Formula; Symmetry; System; Functional; Remark; Result
gas-phase dissociative ionization e⁻ + SnMeF → SnF⁺ + CH3 + 2 e⁻; -; -; B2GP-PLYP-D3(BJ)//ωB97X-D3(BJ); not checked against measurements; thermochemical threshold at 0 K 9.58 eV
alpha-quartz silica; P3₂21; F–B complex (F_O–B_Si), charge 0, atom: F with 1 Si at 1.59 Å, part of the defect; DFT-r2SCAN; -; F Bader charge q (ground state) -0.85 e
non-crystalline Si₃N₄ with 4.3 surface NH₂ and 4.3 surface NH per square nanometer; -; "reaction N-H* + Ru(PhEt)(Et-chd) → N-Ru(Et-chd)(PhEt·H)* (Ru(PhEt)(Et-chd) = (1-ethyl-1,4-cyclohexadiene)(ethylbenzene)ruthenium) at a full inhibitor layer of acetylacetone (enol) (bound by Hacac + NH2* → C5H7O2* + NH3; 3.4 per nm²), less one molecule per cell,, in-plane cell area 1.16 nm², pressure of the gas 10 Pa"; transition-state theory on rev-vdW-DF2//r²SCAN+rVV10; "not checked against measurements; a higher saddle may lie on the way; its edge-sharing tetrahedra may be unusually reactive; one patch of a glass that a learned potential made; the slab has a lower form; with estimated vibrations"; log10 k_fwd (k_fwd in s⁻¹, adsorbed reactant) at 250 °C -13.5
cyclo[CH₂CH₂CH₂CHCH]* on Si/Ti-terminated Ti₅Si₃(0001); -; -; optB88-vdW//rev-vdW-DF2; "the same calculation in rev-vdW-DF2 missed its lab check; the program warned about an electronic state"; "surface binding energy of the adsorbate, E_b (negative if bound) -1.94 eV; formation energy ΔE_f with respect to gaseous CH₄ and H₂ 2.87 eV"